Calculated properties

* Ga4B3Sb7 (space group No. 146): r2SCAN volume 23.8 Å³/atom